Simulation summary

Task: estimate the LDA result for the (11-20) face of lead tin antimonide PbSnSb2 (P-6m2, hexagonal) (10.3 Å thick film).
Answer: surface energy 0.4 J/m2

Q: What does rev-vdW-DF2 give for the (110) surface of PdAu (Pm-3m) (9.1 Å film) (remark: doubtful: it includes the strain energy of another functional's geometry)?
A: The surface energy is 1.5 J/m2.

Task: estimate the PBEsol result for the (100) face of cobalt zirconium silicide Co2ZrSi2 (I4/mmm, tetragonal) (3.7 Å thick film).
Answer: mean distance to the nearest neighbour 2.304 Å, distance between the film's outermost nuclei 2.441 Å and shortest distance between two atoms 2.206 Å

Task: estimate the PBEsol result for the (100) surface of InGaS2 (Pmn21) (5.7 Å film).
Answer: surface energy 0.7 J/m2

Task: estimate the vdW-DF-cx result for the ordered Sc0.5In0.5N(010) surface (C2/m, monoclinic) (6.5 Å thick film).
Answer: ionization potential 4.2 eV

Q: What does PBE+D3(BJ) give for a sheet of MoSTe (P3m1, trigonal) (1L) (remark: doubtful)?
A: The ionization potential is 5.9 eV.

Q: What does PBE give for Sb incorporated on the Si sublattice (Sb_{Si}) in ordered CoSi0.25Ge0.75 (R3, rhombohedral) (site fraction 1/4)?
A: The substitution energy is 1.8 eV.

Task: estimate the PBEsol result for the ordered Al0.5Ga0.5P0.5As0.5(010) surface (Pmc21, orthorhombic) (20.4 Å thick film).
Answer: electron affinity 4.2 eV

Q: What does PBEsol give for O incorporated on the N sublattice (O_{N}) (site 1 of 2) in β-Ge3N4 (site fraction 1/16) (remark: doubtful)?
A: The substitution energy is -0.4 eV.

Q: What does SevenNet-l3i5 (machine-learned potential) give for the (11-20) surface of Ga2AlPAs2 (P3m1) (8.0 Å film)?
A: The surface energy is 0.6 J/m2.

Task: estimate the PBE result for the Si3CGe2(100) surface (I-4m2, tetragonal) (7.2 Å thick film).
Answer: work function 4.6 eV

Q: What does LDA give for a (0001) film of aluminum oxide Al2O3 (approximately 13 Å thick, with Ga on the outermost Al sites)?
A: The ionization potential is 6.6 eV.

Q: What does PBEsol give for the In6As5Sb(010) surface (Cm, monoclinic) (19.6 Å thick film)?
A: The mean distance to the nearest neighbour is 2.638 Å, the distance between the film's outermost nuclei is 18.01 Å and the shortest distance between two atoms is 2.607 Å.

In the lab, NbC (Fm-3m) shows a formation enthalpy of -138.9 kJ/mol (298 K).
Q: What does PBE give for the niobium carbide NbC (F-43m, cubic) (remark: doubtful: it includes the strain energy of another functional's geometry)?
A: The formation energy is 0.0 eV/atom.

Q: What does PBEsol give for the (11-20) face of copper iron selenide CuFeSe2 (P3m1, trigonal) (3.9 Å thick film)?
A: The magnetic moment is 0.8 μB/atom.

Q: What does PBE give for the (10-10) face of hafnium nitride HfN (P63/mmc, hexagonal) (8.1 Å thick film)?
A: The density of states within about 0.2 eV of the Fermi level is 0.325 states/eV per atom.